Task: estimate the HSE06-D3(BJ)//r2SCAN+rVV10 result for a neutral Ga atom on In's site in InAs(001)-β2(2×4), clean (2.96 nm² supercell) (remark: r2SCAN+rVV10 missed its lab check).
Answer: segregation energy from the sixth atomic layer to the second atomic layer (a fourfold site), negative if favourable 0.15 eV, energy change on moving the atom from the sixth atomic layer to a threefold second-layer site, negative if favourable 0.12 eV and ΔE_seg (L6 → L4), <0 favourable -0.02 eV